* GaInO6Y2 (No. 146): DFT-LDA atomic volume 12.4 Å³/atom
* Al2InP3(100) surface (No. 36), 17.9 Å thick: GGA-PBE specific surface energy 0.77 J/m^2